Computed values

With RPBE on r2SCAN geometries, we obtain for substitutional Mo (Mo_{Ir}) in iridium (Fm-3m) (remark: not checked against measurements) a solution energy of Mo relative to bulk Mo of -1.23 eV. With CCSD(T)//PBE0-D3(BJ), we obtain for the gas-phase reaction ZrCl3I → ZrCl3 + I (remark: not checked against measurements) a bond dissociation enthalpy at 298 K of 327.9 kJ mol⁻¹. Calculations on a Zn atom (bonded to 4 O; to 3 O without the defect; 2.71 Å from the defect) at interstitial H (charge -1; as a hydroxyl; nearest metals Zn at 2.6 Å, Zn at 2.7 Å, In at 2.7 Å, Ga at 3.1 Å and Ga at 3.3 Å) in amorphous InGaZnO4 with LAK on r2SCAN geometries (remark: such values missed their lab check; a learned potential made the glass; metals trap two of the electrons, and in HSE06 such forms are almost never as stable as charge +1; includes a lasting rearrangement of the glass) yield a C_Q (e²qQ/h) of ⁶⁷Zn of 36.3 MHz. With optB88-vdW//r2SCAN+rVV10, we obtain for the reaction MoOCl4 → MoOCl2* + Cl* + Cl* (in which further bonds part too, opening one of the surface's Si-O bonds) on dried amorphous SiO2 with 1.4 × 10¹⁴ free OH/cm² and strained, exposed surface Si (A = 1.45 nm² per cell) (remark: r2SCAN+rVV10 missed its lab check on barriers; a lower path may exist; one patch of a glass that a learned potential made; the slab has a lower form) an activation barrier relative to the adsorbed state of 0.01 eV and a transition-state level, with the zero of energy at the separated reactants of -0.87 eV. Calculations on a Xe atom (bonded to Hf of the surface) of reacted XeF2 (split into Xe (on Hf) and 2 × F (on Hf)) on hydroxylated m-HfO2(-111) with terminal and bridging OH coverages of 2.3 and 2.3 nm⁻² (coverage = 0.76/nm2) with r2SCAN ΔSCF on r2SCAN+rVV10 geometries (remark: its lab check passed, but had no case like this; other products may be lower) yield a Xe 3d5/2 core ionization energy (relative to the vacuum level of the surface with no adsorbate, calibrated using one experimental peak) of 675.69 eV. Calculations on an O atom (bonded to 3 Ga; 3.75 Å from the defect) at interstitial H (charge -1; as H on metal; nearest metals Ga at 1.5 Å, Ga at 2.5 Å, In at 2.5 Å, Ga at 3.0 Å and Ga at 3.2 Å) in indium gallium oxide (amorphous, 1 In per 5 Ga) with DFT-r2SCAN (remark: not checked against measurements; a learned potential made the glass; usually not the lowest form at this charge; includes a lasting rearrangement of the glass; without the cell's charged background, about 0.2 eV higher per unit of positive charge; with the core hole its sign may differ) yield an initial-state O 1s binding energy relative to the average for oxygen in the defect-free film of -0.64 eV and an initial-state ΔBE(O 1s) vs. the same atom without the defect of 0.07 eV. Calculations on a C atom occupying a Si lattice site (C_{Si}) in beta-silicon nitride (+1 charge state, S = 1/2, symmetry close to Cs) with PBEsol on HSE06 geometries yield a net unpaired spin on all carbon atoms combined of 0.00 electrons, a net unpaired spin on all nitrogen atoms combined of 0.97 electrons and a net unpaired spin on all silicon atoms combined of 0.03 electrons. Calculations on the reaction OH* → H* + O* on Ru(10-11) with rev-vdW-DF2 yield a stretched O-H bond length in the TS geometry (bond breaking) of 1.35 Å, a TS imaginary mode frequency with a frozen slab (absolute value) of 1349 1/cm, a transition-state net Bader charge of the adsorbate of -0.70 e and a ZPVE correction to the forward barrier height of -0.18 eV.